Simulation summary

Calculations on La₅Zn₄Ge in P4/mmm with r²SCAN yield a product of resistivity and electron mean free path along the least favourable axis of 37.1 ×10⁻¹⁶ Ω m².
With r²SCAN, we obtain for Sc₆FeAs₂ in P6̄2m a product of resistivity and electron mean free path along the least favourable axis of 32.2 ×10⁻¹⁶ Ω m² and a current spin polarization of 27 %.
Calculations on Ti₂MnCo₃ in P3̄m1 with r²SCAN yield a product of resistivity and electron mean free path along the least favourable axis of 26.8 ×10⁻¹⁶ Ω m² and a current spin polarization of 65 %.
With r²SCAN, we obtain for ScAuZn in P-62m a product of resistivity and electron mean free path along the least favourable axis of 27.1 ×10⁻¹⁶ Ω m².
Calculations on La4Mg3Rh2 in P2/m with r²SCAN yield a product of resistivity and electron mean free path along the least favourable axis of 45.5 ×10⁻¹⁶ Ω m².
Calculations on Li₂Au₄AlSn in R3̄m with r²SCAN yield a product of resistivity and electron mean free path along the least favourable axis of 11.9 ×10⁻¹⁶ Ω m².
Calculations on Na4Mn3CrSe8 in R-3m with r²SCAN yield a product of resistivity and electron mean free path along the least favourable axis of 63.8 ×10⁻¹⁶ Ω m² and a current spin polarization of 100 %.
Calculations on SrSi in Pnma with r²SCAN yield a product of resistivity and electron mean free path along the least favourable axis of 97.0 ×10⁻¹⁶ Ω m².